Relaxed structures from a DFT study of C on O's site next to F on O's site in Al2O3 (R-3c)

They can include metastable forms and reference structures, such as a clean host or a free molecule. Learned potentials proposed many of the starting structures, and made any amorphous part.

A periodic cell (Al76CFO112, charge +2, net moment 1 μB), relaxed in HSE06:
190
Lattice="4.7529 10.9763 -4.3267 7.1293 -9.6043 -4.3267 -11.8822 -1.372 -4.3267" pbc="T T T"
O -0.723 -1.488 -11.91
O 1.656 0.105 -11.864
O -0.909 1.384 -11.889
Al -0.013 0.002 -11.065
Al -0.021 -2.76 -10.601
Al -2.356 1.384 -10.569
Al 2.378 1.369 -10.558
O -3.846 -4.106 -9.756
O 0.67 -1.265 -9.75
O -1.651 -5.37 -9.735
O 0.932 -4.098 -9.728
O -1.663 -2.853 -9.749
O 3.132 -2.816 -9.68
O 5.478 -1.26 -9.694
O -4.08 -1.23 -9.742
O -1.468 0.005 -9.732
O 3.315 -0.034 -9.651
O -4.059 1.228 -9.741
O 0.732 1.245 -9.714
O 5.482 1.268 -9.736
O -1.649 2.854 -9.725
O 3.104 2.852 -9.73
O -3.834 4.104 -9.721
O 0.92 4.112 -9.742
O -1.652 5.381 -9.736
Al 2.255 -1.371 -8.982
Al -4.745 -5.479 -8.892
Al 0.004 -5.484 -8.898
Al -2.37 -1.378 -8.902
Al 7.166 -1.396 -8.949
Al -4.761 2.739 -8.892
Al 0.004 2.745 -8.889
Al 4.752 2.761 -8.925
Al -2.379 6.858 -8.886
Al -4.746 -8.222 -8.404
Al -2.372 -4.107 -8.419
Al 2.386 -4.119 -8.416
Al -0.01 0.014 -8.4
Al 9.534 -0.01 -8.448
Al 4.826 0.059 -8.408
Al -2.383 4.114 -8.401
Al 2.365 4.121 -8.429
Al -4.753 8.231 -8.396
Al -4.678 -0.007 -8.344
O -3.102 -8.343 -7.561
O -5.486 -6.733 -7.566
O -0.728 -6.74 -7.573
O -3.312 -5.469 -7.577
O 1.46 -5.48 -7.573
O 4.031 -4.255 -7.583
O -5.524 -4.179 -7.642
O -0.713 -4.209 -7.584
O 6.469 -2.676 -7.647
O -3.114 -2.618 -7.592
O 1.752 -2.588 -7.561
O -5.709 -1.353 -7.614
O -0.901 -1.374 -7.575
O 8.607 -1.373 -7.595
O 1.72 -0.151 -7.575
O -3.07 -0.114 -7.563
O 6.481 -0.046 -7.617
O -5.489 1.456 -7.588
O -0.722 1.484 -7.565
O 8.836 1.482 -7.589
O -3.303 2.73 -7.573
O 1.459 2.742 -7.574
O -5.484 3.991 -7.57
O -0.727 4.003 -7.576
O 4.025 4.032 -7.598
O 8.777 3.991 -7.556
O -7.853 5.595 -7.575
O -3.108 5.603 -7.56
O 1.649 5.601 -7.597
O -5.668 6.858 -7.557
O -0.925 6.869 -7.575
O -3.104 8.122 -7.551
O -0.923 -9.612 -7.543
O 4.042 1.496 -7.539
O 6.206 2.735 -7.548
O 4.255 -1.237 -7.041
Al 4.914 -2.952 -6.762
Al -4.769 -2.736 -6.75
Al 7.239 1.399 -6.806
Al 0.005 5.493 -6.755
Al -7.128 -6.875 -6.711
Al -2.38 -6.852 -6.739
Al 2.365 -6.864 -6.732
Al 9.512 -2.759 -6.742
Al 0.019 -2.735 -6.727
Al -7.134 1.382 -6.713
Al -2.365 1.379 -6.713
Al 2.363 1.376 -6.713
Al -4.758 5.476 -6.737
Al 4.754 5.522 -6.735
Al -2.366 9.598 -6.727
Al 2.389 -9.604 -6.259
Al -0.004 -5.481 -6.259
Al 7.182 -1.376 -6.334
Al -0.004 2.754 -6.251
Al 4.683 2.847 -6.322
Al 2.386 6.859 -6.277
Al 4.741 -5.556 -6.245
Al -4.758 -5.495 -6.246
Al -7.147 -1.368 -6.185
Al -2.371 -1.377 -6.244
Al 2.389 -1.378 -6.164
Al -9.507 2.744 -6.243
Al -4.75 2.745 -6.245
Al -2.369 6.86 -6.244
Al 7.131 6.853 -6.23
C 5.205 -1.187 -5.823
O 0.747 6.738 -5.45
O 3.104 -8.129 -5.395
O 0.924 -6.857 -5.412
O 5.678 -6.869 -5.397
O -1.654 -5.597 -5.427
O 3.104 -5.611 -5.402
O 7.856 -5.594 -5.402
O -8.783 -4.007 -5.393
O -4.041 -3.999 -5.436
O 0.73 -3.999 -5.422
O 5.484 -4.034 -5.402
O 3.3 -2.778 -5.356
O -6.215 -2.742 -5.412
O -1.454 -2.745 -5.42
O -8.789 -1.483 -5.382
O -4.039 -1.478 -5.431
O 0.726 -1.484 -5.401
O -6.406 0.113 -5.399
O -1.653 0.11 -5.405
O -8.585 1.374 -5.393
O -3.835 1.372 -5.412
O 0.889 1.388 -5.405
F 5.555 1.476 -5.37
O -6.398 2.633 -5.409
O -1.653 2.632 -5.411
O 3.1 2.652 -5.413
O -4.023 4.24 -5.412
O 0.739 4.226 -5.418
O 5.475 4.225 -5.415
O -1.45 5.479 -5.422
O 3.306 5.491 -5.421
O 5.484 6.745 -5.404
O 3.113 8.339 -5.425
O 0.935 9.598 -5.43
O 2.999 0.163 -5.339
Al 4.768 -8.239 -4.568
Al -2.383 -4.114 -4.59
Al 2.347 -4.145 -4.551
Al -4.752 0.003 -4.567
Al -0.014 0.003 -4.558
Al -2.368 4.106 -4.581
Al 2.388 4.128 -4.566
Al 4.756 8.229 -4.577
Al -9.514 0.005 -4.549
Al 4.596 0.018 -4.434
Al 2.383 -6.865 -4.084
Al -4.753 -2.742 -4.099
Al -0.006 -2.739 -4.085
Al -7.135 1.373 -4.073
Al -2.377 1.368 -4.081
Al 2.311 1.398 -4.065
Al 0.034 5.449 -4.13
Al 4.752 5.484 -4.088
Al 4.667 -2.802 -4.034
O -0.922 -4.112 -3.258
O -3.103 -2.855 -3.271
O -0.73 -1.259 -3.251
O -3.302 -0.001 -3.252
O 1.663 5.371 -3.257
O 1.642 -5.386 -3.246
O 3.812 -4.153 -3.215
O 1.639 -2.864 -3.232
O -5.481 -1.265 -3.242
O 4.001 -1.276 -3.208
O 1.436 0.004 -3.222
O -5.484 1.258 -3.241
O -0.734 1.266 -3.238
O 3.987 1.275 -3.219
O -3.11 2.846 -3.241
O 1.638 2.871 -3.236
O -0.924 4.113 -3.245
O 3.835 4.114 -3.243
Al -2.374 -1.376 -2.426
Al 2.341 -1.378 -2.374
Al -0.001 2.746 -2.394
Al -0.003 0.007 -1.917
O 0.919 -1.369 -1.069
O -1.645 -0.113 -1.089
O 0.727 1.487 -1.069

A periodic cell (Al76CFO112, charge +1, net moment 2 μB), relaxed in HSE06:
190
Lattice="4.7529 10.9763 -4.3267 7.1293 -9.6043 -4.3267 -11.8822 -1.372 -4.3267" pbc="T T T"
O -0.728 -1.488 -11.901
O 1.648 0.111 -11.897
O -0.923 1.375 -11.886
Al -0.001 -0.005 -11.063
Al 0.002 -2.748 -10.579
Al -2.37 1.378 -10.571
Al 2.375 1.37 -10.582
O -1.654 -5.367 -9.722
O -3.835 -4.112 -9.725
O 0.92 -4.119 -9.737
O -1.648 -2.855 -9.735
O 3.108 -2.861 -9.737
O -4.024 -1.261 -9.738
O 0.725 -1.265 -9.746
O 5.482 -1.263 -9.735
O -1.456 -0.002 -9.735
O 3.298 0.001 -9.733
O -4.02 1.259 -9.736
O 0.731 1.259 -9.728
O 5.48 1.257 -9.743
O -1.648 2.856 -9.721
O 3.105 2.854 -9.737
O -3.829 4.116 -9.729
O 0.926 4.113 -9.72
O -1.649 5.378 -9.716
Al -4.777 -5.461 -8.858
Al 0.002 -5.487 -8.891
Al -2.379 -1.375 -8.893
Al 2.375 -1.385 -8.913
Al 7.133 -1.373 -8.897
Al -4.74 2.744 -8.889
Al 0.001 2.742 -8.89
Al 4.756 2.746 -8.941
Al -2.376 6.862 -8.888
Al -4.76 -8.217 -8.366
Al -2.381 -4.112 -8.398
Al 2.373 -4.121 -8.414
Al -4.742 0.01 -8.41
Al -0.019 -0.01 -8.431
Al 4.761 -0.007 -8.423
Al 9.51 -0.003 -8.419
Al -2.367 4.118 -8.401
Al 2.388 4.122 -8.418
Al -4.755 8.23 -8.407
O -0.925 -9.605 -7.577
O -3.105 -8.342 -7.559
O -0.733 -6.749 -7.575
O 1.451 -5.491 -7.576
O -5.491 -4.22 -7.562
O -0.729 -4.228 -7.57
O 4.014 -4.219 -7.567
O -3.106 -2.628 -7.57
O 1.646 -2.641 -7.575
O 6.397 -2.629 -7.569
O -5.664 -1.372 -7.581
O -0.924 -1.375 -7.575
O 3.828 -1.368 -7.57
O 8.585 -1.372 -7.572
O 1.636 -0.151 -7.603
O -3.099 -0.107 -7.573
O 6.405 -0.112 -7.576
O -5.485 1.487 -7.576
O -0.712 1.482 -7.567
O 4.028 1.493 -7.57
O 8.79 1.48 -7.574
O -3.292 2.744 -7.567
O 1.491 2.74 -7.554
O 6.241 2.73 -7.602
O -5.476 4.002 -7.572
O -0.708 3.999 -7.557
O 4.051 4.004 -7.58
O 8.778 4.005 -7.565
O -7.86 5.594 -7.572
O -3.099 5.598 -7.563
O 1.656 5.597 -7.566
O -5.674 6.855 -7.572
O -0.919 6.862 -7.566
O -3.106 8.12 -7.573
O -5.493 -6.739 -7.536
O -3.302 -5.476 -7.55
Al 2.349 1.296 -6.839
Al -7.137 -6.858 -6.715
Al -2.378 -6.855 -6.727
Al 2.372 -6.864 -6.74
Al -4.752 -2.742 -6.726
Al -0.005 -2.746 -6.733
Al 4.751 -2.74 -6.728
Al 9.509 -2.724 -6.715
Al -7.147 1.376 -6.74
Al -2.37 1.375 -6.728
Al 7.163 1.351 -6.736
Al -4.749 5.486 -6.728
Al 0.006 5.494 -6.731
Al 4.761 5.504 -6.742
Al -2.377 9.603 -6.739
Al 2.38 -9.606 -6.257
Al 0.001 -5.483 -6.253
Al -7.129 -1.376 -6.253
Al -2.379 -1.37 -6.251
Al 2.373 -1.399 -6.264
Al 7.131 -1.377 -6.252
Al 4.882 2.763 -6.346
Al 2.375 6.877 -6.263
Al -4.756 -5.489 -6.228
Al 4.726 -5.466 -6.242
Al -4.756 2.74 -6.247
Al 0.015 2.739 -6.239
Al -9.564 2.777 -6.154
Al -2.372 6.856 -6.248
Al 7.134 6.853 -6.246
F 3.212 2.74 -5.499
O 3.105 -8.118 -5.415
O 0.923 -6.859 -5.42
O 5.646 -6.845 -5.387
O -1.645 -5.601 -5.404
O 3.093 -5.593 -5.407
O -8.778 -4.008 -5.405
O -4.027 -4.002 -5.401
O 0.726 -4.002 -5.408
O 5.465 -3.992 -5.395
O -6.211 -2.743 -5.41
O -1.456 -2.741 -5.411
O 3.292 -2.736 -5.402
O -8.784 -1.48 -5.42
O -4.027 -1.481 -5.411
O 0.732 -1.479 -5.415
O 5.483 -1.482 -5.413
O -6.413 0.115 -5.419
O -1.647 0.115 -5.413
O 3.13 0.148 -5.445
O 0.976 1.349 -5.45
O -8.603 1.376 -5.414
O -3.831 1.373 -5.409
O 5.681 1.386 -5.429
O -6.416 2.633 -5.419
O -1.634 2.631 -5.399
O -4.026 4.224 -5.407
O 0.76 4.215 -5.388
O 5.492 4.225 -5.42
O -1.446 5.479 -5.404
O 3.309 5.503 -5.421
O 0.733 6.74 -5.403
O 5.484 6.747 -5.407
O 3.105 8.345 -5.41
O 0.921 9.603 -5.411
O 7.816 -5.571 -5.328
Al 4.747 -8.236 -4.56
Al -2.376 -4.112 -4.572
Al 2.368 -4.112 -4.561
Al -9.517 -0.004 -4.567
Al -4.759 0.001 -4.574
Al -0.016 -0.007 -4.571
Al 4.798 -0.002 -4.577
Al -2.382 4.112 -4.562
Al 4.752 8.234 -4.566
Al 2.386 4.241 -4.533
Al 2.391 -6.852 -4.101
Al -4.754 -2.742 -4.086
Al -0.002 -2.742 -4.088
Al 4.742 -2.742 -4.08
Al 2.396 1.196 -4.087
Al -7.133 1.371 -4.09
Al -2.381 1.373 -4.083
Al -0.025 5.491 -4.074
Al 4.778 5.502 -4.089
O 4.018 -1.253 -3.254
O -5.485 1.259 -3.252
O 4.052 1.251 -3.287
C 1.647 2.763 -3.255
O 3.815 4.117 -3.273
O 1.652 -5.382 -3.247
O -0.921 -4.112 -3.249
O 3.827 -4.114 -3.237
O -3.105 -2.855 -3.245
O 1.644 -2.867 -3.241
O -5.483 -1.259 -3.25
O -0.737 -1.263 -3.25
O 1.44 -0.066 -3.247
O -3.301 0.001 -3.248
O -0.73 1.257 -3.239
O -3.108 2.858 -3.244
O -0.949 4.137 -3.223
O 1.632 5.387 -3.225
Al -2.38 -1.368 -2.407
Al 2.377 -1.402 -2.384
Al -0.086 2.771 -2.321
Al -0.007 -0.003 -1.918
O 0.92 -1.375 -1.076
O -1.652 -0.11 -1.081
O 0.705 1.481 -1.056

A periodic cell (Al76CFO112, net moment 1 μB), relaxed in HSE06:
190
Lattice="4.7529 10.9763 -4.3267 7.1293 -9.6043 -4.3267 -11.8822 -1.372 -4.3267" pbc="T T T"
O -0.727 -1.481 -11.898
O 1.65 0.113 -11.893
O -0.932 1.377 -11.882
Al 0.001 0.005 -11.056
Al 0.012 -2.74 -10.576
Al -2.374 1.373 -10.573
Al 2.374 1.372 -10.582
O -1.65 -5.392 -9.755
O -3.835 -4.106 -9.714
O 0.922 -4.12 -9.739
O -1.642 -2.86 -9.739
O 3.104 -2.854 -9.735
O -4.02 -1.261 -9.734
O 0.729 -1.26 -9.736
O 5.483 -1.261 -9.733
O -1.455 -0.003 -9.735
O 3.3 -0.001 -9.743
O -4.02 1.259 -9.731
O 0.726 1.261 -9.736
O 5.484 1.259 -9.746
O -1.656 2.856 -9.723
O 3.103 2.857 -9.742
O -3.834 4.123 -9.734
O 0.919 4.118 -9.726
O -1.656 5.382 -9.716
Al -0.003 -5.492 -8.898
Al -2.373 -1.372 -8.893
Al 2.379 -1.369 -8.895
Al 7.132 -1.375 -8.889
Al -4.737 2.739 -8.894
Al -0.003 2.743 -8.891
Al 4.753 2.739 -8.911
Al -2.38 6.863 -8.885
Al -4.79 -5.45 -8.846
Al -4.773 -8.216 -8.388
Al -2.384 -4.115 -8.409
Al 2.375 -4.117 -8.41
Al -4.748 -0.004 -8.414
Al 0.002 0 -8.413
Al 4.758 -0.006 -8.42
Al 9.502 0.006 -8.414
Al -2.374 4.12 -8.404
Al 2.377 4.113 -8.417
Al -4.75 8.243 -8.414
O -0.925 -9.601 -7.575
O -3.106 -8.338 -7.567
O -0.734 -6.743 -7.57
O 1.451 -5.491 -7.576
O -5.496 -4.218 -7.557
O -0.731 -4.23 -7.58
O 4.017 -4.223 -7.566
O -3.102 -2.631 -7.567
O 1.646 -2.634 -7.575
O 6.402 -2.629 -7.564
O -5.665 -1.377 -7.57
O -0.921 -1.375 -7.575
O 3.833 -1.373 -7.575
O 8.586 -1.355 -7.566
O -3.104 -0.113 -7.571
O 1.657 -0.114 -7.584
O 6.403 -0.112 -7.573
O -5.481 1.481 -7.565
O -0.735 1.482 -7.578
O 4.038 1.478 -7.6
O 8.777 1.486 -7.571
O -3.298 2.743 -7.568
O 1.454 2.745 -7.582
O 6.217 2.743 -7.578
F -7.796 2.799 -7.587
O -5.461 4.021 -7.584
O -0.73 4.003 -7.567
O 4.039 4.01 -7.598
O 8.772 4.006 -7.566
O -7.835 5.601 -7.579
O -3.102 5.604 -7.565
O 1.655 5.593 -7.558
O -5.668 6.867 -7.573
O -0.921 6.861 -7.564
O -3.103 8.123 -7.573
O -5.503 -6.738 -7.527
O -3.303 -5.47 -7.547
Al 4.761 5.48 -6.769
Al -7.141 -6.86 -6.716
Al -2.385 -6.854 -6.725
Al 2.377 -6.859 -6.733
Al -4.749 -2.742 -6.722
Al -0.001 -2.746 -6.733
Al 4.749 -2.741 -6.728
Al 9.518 -2.717 -6.734
Al -7.092 1.301 -6.664
Al -2.376 1.366 -6.728
Al 2.391 1.378 -6.749
Al 7.136 1.367 -6.732
Al -4.743 5.498 -6.724
Al -0.006 5.488 -6.723
Al -2.378 9.605 -6.733
Al -0.003 -5.489 -6.253
Al -7.133 -1.395 -6.254
Al 2.371 -1.368 -6.254
Al -0.005 2.727 -6.252
Al 4.782 2.745 -6.28
Al 7.142 6.87 -6.263
Al 2.379 -9.607 -6.249
Al -4.763 -5.49 -6.226
Al 4.754 -5.483 -6.244
Al -2.376 -1.376 -6.249
Al 7.129 -1.372 -6.246
Al -4.744 2.747 -6.248
Al -9.682 2.783 -6.174
Al -2.373 6.861 -6.243
Al 2.379 6.853 -6.24
O 0.917 1.34 -5.459
O 3.154 2.643 -5.493
O 3.103 -8.122 -5.409
O 0.923 -6.862 -5.417
O 5.654 -6.864 -5.4
O -1.65 -5.598 -5.406
O 3.101 -5.598 -5.41
O -8.778 -3.998 -5.409
O -4.03 -4.005 -5.396
O 0.723 -4.009 -5.412
O 5.462 -3.991 -5.393
O -1.459 -2.751 -5.41
O -6.209 -2.747 -5.403
O 3.288 -2.737 -5.407
O -8.783 -1.475 -5.414
O -4.024 -1.488 -5.405
O 0.72 -1.491 -5.417
O 5.479 -1.478 -5.406
O -6.402 0.092 -5.395
O -1.655 0.106 -5.412
O 3.114 0.111 -5.415
O -8.573 1.403 -5.416
O -3.836 1.367 -5.407
O 5.688 1.374 -5.416
O -6.396 2.625 -5.412
O -1.65 2.627 -5.404
O -4.023 4.229 -5.407
O 0.71 4.227 -5.418
O 5.504 4.246 -5.423
O -1.456 5.491 -5.401
O 3.322 5.467 -5.382
O 0.729 6.747 -5.406
O 5.489 6.782 -5.431
O 3.104 8.337 -5.402
O 0.92 9.6 -5.408
O 7.778 -5.555 -5.291
Al 4.75 -8.235 -4.564
Al -2.379 -4.118 -4.562
Al 2.373 -4.115 -4.575
Al -9.518 0.013 -4.58
Al -4.75 -0.007 -4.559
Al -0.004 -0.003 -4.569
Al 4.763 0.008 -4.571
Al -2.372 4.117 -4.558
Al 2.349 4.072 -4.637
Al 4.751 8.267 -4.566
Al 4.841 5.586 -4.167
Al 2.382 -6.861 -4.093
Al -4.753 -2.748 -4.08
Al -0.003 -2.744 -4.09
Al 4.737 -2.735 -4.085
Al 2.37 1.342 -4.112
Al -7.134 1.377 -4.061
Al -2.385 1.366 -4.085
Al 0.01 5.488 -4.064
O 1.653 -5.376 -3.255
O 1.44 -0.047 -3.262
O 4.06 1.257 -3.254
O -0.922 -4.122 -3.241
O 3.827 -4.112 -3.241
O -3.104 -2.863 -3.24
O 1.647 -2.862 -3.25
O -5.482 -1.264 -3.244
O -0.739 -1.279 -3.244
O 4.021 -1.258 -3.243
O -3.307 -0.007 -3.244
O -0.763 1.224 -3.236
O -5.482 1.26 -3.245
O -3.11 2.854 -3.247
C 1.709 2.876 -3.211
O -0.94 4.128 -3.228
O 1.668 5.453 -3.246
Al -2.379 -1.378 -2.403
Al 2.367 -1.375 -2.408
Al -0.022 2.709 -2.39
Al -0.004 -0.001 -1.928
O 0.922 -1.366 -1.08
O -1.654 -0.121 -1.076
O 0.695 1.466 -1.032

A periodic cell (Al76CFO112, charge +2, net moment 1 μB), relaxed in DD-r2SCAN (32.2% exact exchange):
190
Lattice="4.7188 10.8976 -4.2966 7.0782 -9.5354 -4.2966 -11.797 -1.3622 -4.2966" pbc="T T T"
O -0.718 -1.477 -11.827
O 1.643 0.103 -11.782
O -0.903 1.374 -11.806
Al -0.013 0.001 -10.987
Al -0.02 -2.74 -10.527
Al -2.341 1.373 -10.497
Al 2.361 1.358 -10.485
O -1.639 -5.333 -9.667
O -3.819 -4.077 -9.688
O 0.924 -4.069 -9.66
O -1.651 -2.833 -9.681
O 0.666 -1.257 -9.681
O -4.052 -1.224 -9.674
O -1.459 0.004 -9.664
O -4.032 1.218 -9.674
O 5.442 1.258 -9.667
O -1.637 2.832 -9.657
O 3.082 2.829 -9.661
O -3.808 4.074 -9.653
O 0.912 4.082 -9.674
O -1.641 5.342 -9.669
O 3.109 -2.797 -9.614
O 5.439 -1.253 -9.628
O 3.29 -0.034 -9.584
O 0.727 1.236 -9.646
Al 2.24 -1.362 -8.916
Al 7.114 -1.385 -8.886
Al 4.718 2.739 -8.861
Al -4.712 -5.441 -8.83
Al 0.004 -5.446 -8.834
Al -2.353 -1.368 -8.839
Al -4.727 2.719 -8.83
Al 0.003 2.725 -8.827
Al -2.362 6.808 -8.824
Al -2.355 -4.078 -8.361
Al 2.368 -4.091 -8.358
Al 9.466 -0.01 -8.39
Al 2.349 4.09 -8.37
Al -4.713 -8.164 -8.346
Al -4.647 -0.006 -8.289
Al -0.009 0.012 -8.342
Al 4.79 0.055 -8.349
Al -2.366 4.084 -8.343
Al -4.719 8.172 -8.338
O -5.485 -4.15 -7.587
O 6.421 -2.657 -7.593
O -5.669 -1.343 -7.562
O 6.435 -0.048 -7.564
O -0.916 -9.544 -7.49
O -3.081 -8.284 -7.508
O -5.447 -6.686 -7.513
O -0.723 -6.694 -7.519
O -3.288 -5.431 -7.524
O 1.45 -5.442 -7.52
O -0.709 -4.18 -7.531
O 4.001 -4.226 -7.53
O -3.092 -2.601 -7.54
O 1.738 -2.572 -7.507
O -0.895 -1.365 -7.522
O 8.548 -1.365 -7.542
O -3.05 -0.114 -7.511
O 1.706 -0.149 -7.522
O -5.452 1.445 -7.535
O -0.717 1.472 -7.513
O 4.013 1.482 -7.484
O 8.772 1.47 -7.536
O -3.279 2.709 -7.521
O 1.45 2.721 -7.521
O 6.161 2.714 -7.495
O -5.446 3.962 -7.517
O -0.723 3.975 -7.523
O 3.996 4.002 -7.543
O 8.713 3.962 -7.503
O -7.796 5.554 -7.522
O -3.087 5.561 -7.507
O 1.636 5.559 -7.543
O -5.627 6.808 -7.504
O -0.918 6.818 -7.523
O -3.083 8.064 -7.498
O 4.217 -1.23 -7.002
Al 7.186 1.386 -6.759
Al -7.077 -6.827 -6.663
Al -2.363 -6.804 -6.691
Al 2.348 -6.816 -6.684
Al 4.873 -2.929 -6.716
Al -4.735 -2.717 -6.702
Al 0.019 -2.717 -6.68
Al 9.445 -2.74 -6.694
Al -7.083 1.373 -6.665
Al -2.348 1.368 -6.666
Al 2.346 1.365 -6.665
Al -4.723 5.437 -6.688
Al 0.005 5.453 -6.707
Al 4.719 5.481 -6.687
Al -2.349 9.528 -6.679
Al 7.134 -1.368 -6.294
Al 4.651 2.824 -6.276
Al 2.371 -9.536 -6.216
Al -4.724 -5.456 -6.204
Al 4.707 -5.515 -6.202
Al -0.004 -5.443 -6.215
Al -2.354 -1.368 -6.202
Al -9.439 2.723 -6.199
Al -4.716 2.724 -6.203
Al -0.005 2.733 -6.208
Al -2.352 6.81 -6.202
Al 2.369 6.809 -6.233
Al 7.079 6.803 -6.188
Al -7.096 -1.359 -6.143
Al 2.373 -1.368 -6.123
C 5.167 -1.176 -5.782
O 3.082 -8.072 -5.357
O 0.916 -6.809 -5.373
O 5.636 -6.82 -5.36
O -1.642 -5.558 -5.388
O 3.082 -5.571 -5.364
O 7.799 -5.553 -5.364
O -8.719 -3.979 -5.356
O -4.011 -3.972 -5.398
O 0.725 -3.971 -5.383
O 5.444 -4.004 -5.365
O -6.171 -2.723 -5.375
O -1.444 -2.726 -5.382
O -4.01 -1.467 -5.393
O 0.722 -1.474 -5.364
O -6.36 0.111 -5.362
O -1.641 0.108 -5.367
O -8.525 1.364 -5.355
O -3.809 1.361 -5.374
O 0.881 1.378 -5.367
O -6.352 2.614 -5.371
O -1.641 2.613 -5.373
O 3.078 2.633 -5.373
O -3.994 4.207 -5.375
O 0.733 4.195 -5.38
O 5.436 4.193 -5.377
O -1.44 5.439 -5.383
O 3.281 5.451 -5.382
O 0.742 6.69 -5.411
O 5.445 6.696 -5.366
O 3.091 8.278 -5.387
O 0.928 9.529 -5.392
O 3.277 -2.758 -5.318
O -8.725 -1.472 -5.345
O 2.978 0.162 -5.301
F 5.514 1.465 -5.329
Al -2.366 -4.085 -4.556
Al 4.733 -8.18 -4.536
Al 2.331 -4.116 -4.519
Al -9.446 0.005 -4.516
Al -4.718 0.002 -4.534
Al -0.014 0.002 -4.526
Al -2.352 4.076 -4.548
Al 2.37 4.098 -4.533
Al 4.722 8.169 -4.543
Al 4.562 0.025 -4.402
Al 2.365 -6.817 -4.056
Al -4.719 -2.723 -4.071
Al -0.006 -2.72 -4.057
Al -2.361 1.357 -4.054
Al 0.033 5.41 -4.101
Al 4.718 5.444 -4.06
Al 4.634 -2.784 -4.004
Al -7.084 1.362 -4.045
Al 2.294 1.389 -4.038
O 1.63 -5.349 -3.223
O -0.915 -4.083 -3.235
O 3.785 -4.125 -3.193
O -3.081 -2.834 -3.248
O 1.627 -2.844 -3.21
O -5.442 -1.258 -3.219
O -0.725 -1.251 -3.228
O 3.972 -1.266 -3.188
O -3.277 -0.002 -3.23
O 1.426 0.004 -3.199
O -5.445 1.249 -3.218
O -0.729 1.257 -3.215
O 3.957 1.268 -3.196
O -3.088 2.824 -3.218
O 1.625 2.85 -3.213
O -0.917 4.083 -3.222
O 3.807 4.084 -3.22
O 1.65 5.333 -3.234
Al -2.357 -1.366 -2.408
Al 2.325 -1.368 -2.357
Al -0.002 2.725 -2.376
Al -0.003 0.006 -1.904
O 0.911 -1.36 -1.062
O -1.632 -0.112 -1.081
O 0.722 1.476 -1.061
